DFT results

Ni5 Sc1 [P6/mmm, #191], -2.4% uniaxial strain along [0001] by DFT-PBE => average lateral strain 0.644 %
Al1 C3 Ru1 Ti5 [R3m, #160], +1% uniaxial strain along [0001] by DFT (LDA) => average lateral strain -0.213 %
C3 Nb2 Si1 Ta2 [R3m, #160], +0.75% uniaxial strain along [0001] by DFT (LDA) => average lateral strain -0.214 %
Ir11 Ni1 [P-6m2, #187], -1.2% uniaxial strain along [1-100] by DFT-PBE => average lateral strain 0.309 %
O8 Si1 Sn6 [P63mc, #186], -1% uniaxial strain along [0001] by DFT-PBE => average lateral strain 0.236 %
Mo1 P1 [P63/mmc, #194], -3% uniaxial strain along [1-100] by DFT-PBEsol => average lateral strain 0.790 %
Mg2 O5 Zn3 [I-4m2, #119], -0.75% uniaxial strain along [001] by DFT-PBEsol => average lateral strain 0.318 %
Co6 Ge6 Hf1 [P6/mmm, #191], -1.6% uniaxial strain along [1-100] by DFT-PBE => average lateral strain 0.362 %
NbMoCo6 [P-6m2], -0.75% uniaxial strain along [0001] by DFT-PBE => average lateral strain 0.182 %
CrNiTe2 [P-3m1], -3% uniaxial strain along [11-20] by DFT-PBEsol => average lateral strain 1.037 %
Ba2 Fe1 O6 Sn1 [P4/mmm, #123], -2.25% uniaxial strain along [001] by DFT-PBEsol => average lateral strain 0.605 %
NbWC [P3m1], -1% uniaxial strain along [11-20] by DFT-PBEsol => average lateral strain 0.244 %
Al2 La1 Lu1 O6 [I-42m, #121], +1.2% uniaxial strain along [001] by DFT-PBE => average lateral strain -0.402 %
antiferrodistortive SrTiO3, +2% uniaxial strain along [001] by DFT-PBEsol => average lateral strain -0.562 %
YFe3GaBi [P-6m2], -1.5% uniaxial strain along [1-100] by DFT-PBEsol => average lateral strain 0.362 %
Hf1 S4 Zr1 [P-3m1, #164], -1.5% uniaxial strain along [1-100] by PBE+D3(BJ) => average lateral strain 0.273 %
ε-Lu2S3, +1% uniaxial strain along [11-20] by DFT-PBEsol => average lateral strain -0.364 %
Ag1 Co1 O2 [R-3m, #166], +0.75% uniaxial strain along [0001] by DFT-PBEsol => average lateral strain -0.208 %
Li2TaNbO6 [R3], +1.2% uniaxial strain along [0001] by DFT-PBEsol => average lateral strain -0.332 %
Ni2Cu2N [P4/mmm], +0.8% uniaxial strain along [110] by DFT-PBEsol => average lateral strain -0.285 %
Cr1 Hf1 N3 Zr1 [P3m1, #156], +1.5% uniaxial strain along [1-100] by DFT-PBEsol => average lateral strain -0.411 %
Fe1 Ni6 Pt1 [P4/mmm, #123], +1.5% uniaxial strain along [001] by DFT-PBE => average lateral strain -0.525 %
Al2 In3 P5 [R3m, #160], +1.6% uniaxial strain along [0001] by DFT-PBEsol => average lateral strain -0.359 %
C2 Si1 Sn1 [P3m1, #156], -3% uniaxial strain along [1-100] by DFT-PBEsol => average lateral strain 0.603 %